When a surface O atom (bonded to H and Si, and to Al of the adsorbate; donating an H bond to O; level with the adsorbate-free surface's top heavy atom) beside intact adsorbed Al(OMe)3 on α-cristobalite SiO2(101) with 4.9 single silanols per nm² (coverage 0.61 per nm²) is calculated with r²SCAN ΔSCF on r²SCAN+rVV10 geometries (remark: its lab check passed, but had no case like this), the BE(O 1s) relative to E_vac of the surface prior to adsorption (single-line experimental calibration) is 540.01 eV, the ΔBE(O 1s) vs. the substrate peak is 2.04 eV, the initial-state part of BE(O 1s) − BE(substrate O 1s) is 1.70 eV and the final-state contribution to the O 1s core-level shift relative to the substrate peak is 0.34 eV.